First-principles data

Calculations on cadmium telluride with DFT-PBEsol yield an isotropic shear modulus μ (Hill approximation) of 14.57 GPa, a Hill-averaged Young's modulus of 39.20 GPa, an elastic tensor component C11 of 53.96 GPa, an elastic tensor component C12 of 36.37 GPa and an elastic tensor component C44 of 20.44 GPa. In the lab, CdTe (F-43m) shows a shear modulus of 14.2 GPa, a Young's modulus of 35.9 GPa (ceramic, 298 K, hot pressed), a C11 of 56.2 GPa (zinc blende, 77 K), a C12 of 38.3 GPa (cubic, single crystal, 77 K, ultrasonic or resonance frequency) and a C44 of 19.5 GPa.

Calculations on protactinium tetrachloride (I4₁/amd) with DFT-r2SCAN yield a lowest optical phonon frequency at Γ (imaginary shown as negative) of 27.21 cm^-1.

Calculations on Li₂MgSnY₂ (P6̄m2) with PET-OMat-S (machine-learned potential) (remark: without LO-TO splitting) yield a highest optical phonon frequency at Γ of 365 cm^-1.

With PET-OMAD-S (machine-learned potential), we obtain for BaMgTe₄ (P2₁/c) an atomic volume of 34.1 Å³ per atom.

With PET-OMat-S (machine-learned potential), we obtain for AlCuSe₄Si (I4̄) ((001)-plane biaxial strain: +3%, cell clamped out of plane) a strain energy per atom of 10.80 meV per atom and an average of the two in-plane principal stresses (tension taken as positive) of 2.296 GPa.

Calculations on C₃Ge₂Si₄Ta (P3m1) with rev-vdW-DF2 yield a near-Fermi-level density of states (DOS, window half-width ≈ 0.2 eV) of 0.374 states/eV per atom.

With DFT-PBE, we obtain for LiO₂Sb (C2/c) (remark: doubtful) an orientationally averaged effective hole mass (harmonic average) of 0.976 m0.

Calculations on O₅SSr₂ (C2/m) with MACE-MPA-0 (machine-learned potential) yield a ΔH_f of -2.46 eV per atom.

With HSE06@PBE, we obtain for Al₃As₂P (P3m1) a calculated band-gap energy of 1.96 eV.

With DFT-PBEsol, we obtain for ordered PbZr₀.₅Ti₀.₅O₃ (Amm2) a distance from Pb to its farthest first-shell neighbor of 2.978 Å.

With DFT-HSE06, we obtain for ordered Sn₀.₅Si₀.₅C (P6₃mc) a calculated band-gap energy of 1.95 eV.

With optB88-vdW, we obtain for AsIRu (P6̄m2) a calculated band-gap energy of 0.00 eV.